Calculated properties

1. Zn6SnO8 (Fm-3m): MS1 formation enthalpy -1.35 eV per atom
2. Al₂B₆N₅P₃ (P3m1): PBE0 calculated direct band gap 2.639 eV